Calculated properties

Task: estimate the r2SCAN + SOC + Boltzmann transport with a constant mean free path result for inverse perovskite Ca3TlN (structure optimized with r2SCAN) (remark: the same calculation in r2SCAN missed its lab check; the mean Hall coefficient's sign depends on the scattering that is assumed).
Answer: Hall carrier concentration nH at 295 K (from the magnitude of the mean RH) 24.9 ×10²² cm⁻³ and Hall mobility μH at 295 K per nanometer of mean free path 0.114 cm² V⁻¹ s⁻¹